DFT results

Calculations on the (100) surface of TaW2Mo2 (space group C2/m) (6.5 Å film) with r²SCAN yield a mean distance to the nearest neighbour of 2.640 Å, a distance between the film's outermost nuclei of 4.917 Å and a shortest distance between two atoms of 2.629 Å.